Simulation summary

r²SCAN+rVV10//rev-vdW-DF2 predicts that MoO2Cl2 adsorbed on Mo(110) already carrying 7.1 CH3 adsorbates per square nanometre (surface cell area 1.12 nm²) (remark: the same calculation in rev-vdW-DF2 missed its lab check on clean surfaces; it may split as it lands) has an E_ads − E_ads(clean surface), positive if weaker of 2.21 eV.

rev-vdW-DF2 predicts that atomic H coadsorbed with Cp on Ru(0001) (Cp preadsorbed at 1.3 per nm²) (surface cell area 1.59 nm²) (remark: this method missed its lab check on clean surfaces; the clean surface's cell may differ in width) has an E_ads − E_ads(clean surface), positive if weaker of 0.01 eV.

optB88-vdW//rev-vdW-DF2 gives atomic H coadsorbed with Cp on Rh(111) (Cp preadsorbed at 1.9 per nm²) (surface cell area 1.57 nm²) (remark: the same calculation in rev-vdW-DF2 missed its lab check on clean surfaces; the clean surface's cell may differ in width) an E_ads − E_ads(clean surface), positive if weaker of 0.03 eV.